Simulation summary

ZrMoTeO8 (space group P3m1), two-dimensional crystal, 1 layer by DFT (PBE) → electron effective mass 1.99 electron masses
SnGe2Si3N8 (space group C2) by HSE06@PBE → calculated widest gap near the Fermi level 3.793 eV, calculated gap between filled and empty levels 3.793 eV
Hf4CN (1 0 0) (space group Cmmm), 3.8 Å film by DFT (PBE) → surface energy 2.3 J/m²
In4PAs3 (space group Pmm2) by GFN1-xTB (tight binding) → shear modulus (Hill average) 15.22 GPa, Young's modulus (Hill average) 41.88 GPa, Poisson's ratio (Hill average) 0.376, Vickers hardness (empirical estimate) 2.298 GPa, longitudinal speed of sound in a polycrystal 3.777 km/s, transverse speed of sound in a polycrystal 1.685 km/s
K (space group Im-3m), (111) surface, 13.6 Å film by DFT (PBE) → work function 2.2 eV; vs experiment: K (Im-3m): work function 2.2 eV (approximate value, photoelectric)
ZrPtS2Se2 (space group Pm) by MACE-MPA-0+D3(BJ) (machine-learned potential) → volume 22 Å³ per atom
Zr2Ta5C7 (space group C2/m), phosphorus at the carbon position (site 3 of 4), 1 in 21 by DFT (PBEsol) → density of states within about 0.4 eV of the Fermi level 0.291 states/eV per atom
Cu2WS4 (space group P-42m), sheet, 3 layers by optB88-vdW → cleavage energy 0.4 J/m²
HfGeO4 (space group I41/a), neutral O vacancy, 24-atom cell by DFT (r2SCAN) → calculated widest gap near the Fermi level 3.298 eV, calculated gap between filled and empty levels 3.298 eV
In3GaO6 (space group R3), Ge substituting for Ga, 1 in 4 by DFT (PBE) → substitution energy 1.0 eV
SnSiO4 (space group P-42_1m), niobium at the tin position, 1 in 4 by DFT (PBEsol) → calculated widest gap near the Fermi level 1.828 eV, calculated gap between filled and empty levels 0.201 eV
Sn7S2Se5 (1 0 0) (space group C2/m), 8.4 Å film by DFT (PBE) → work function 4.5 eV
Bi4S3Te3 (space group C2/m) by PET-MAD-S 1.6+D3(BJ) (machine-learned potential) (remark: without LO-TO splitting) → highest zone-center phonon 238 cm⁻¹
LaMnAs, thin (100)-oriented layer, about 8 Å thick (on the ordered crystal's own axes) by DFT (PBEsol) → density of states within about 0.2 eV of the Fermi level 0.900 states/eV per atom, spin polarisation near the Fermi level -15.65 %, largest spin moment on one atom 1.798 μB
NaAuSe (11-20) (space group P6_3/mmc), 8.8 Å film by DFT (PBEsol) → calculated band gap 2.0 eV
MnSe (space group R-3m) by PBE+U → largest spin moment on one atom 4.500 μB